formula, system, functional, remark, shortest bond from adsorbate N to surface Ru [Å], longest N-H bond length within the adsorbate [Å]
NH3 adsorbed on Ru(10-15) precovered with 5.9 C2H5 per nm², 1.35 nm² cell, rev-vdW-DF2, the layer has a lower arrangement that the search missed; the search may have missed a lower arrangement of the layer, 2.19, 1.03